First-principles data

| Crystal | Case | Functional | Remark | Infrared intensity (per cell, field normal to the surface) [km/mol] |
|---|---|---|---|---|
| amorphous SiO2 with 4.1 OH/nm² | band of the Si-O stretch of OH bonded to Si (mixed with the motion of the slab's own bonds; bend of OH bonded to Si; the lower in wavenumber of 2 such; one mode per cell) at the reacting site after the step O-H* + SiH3(NiPr2) → O-SiH3* + HNiPr2, simulation cell of 1.5 nm² | rev-vdW-DF2 | not checked against measurements; one small patch, and a learned potential made the glass; the product may have lower forms | 2.9 |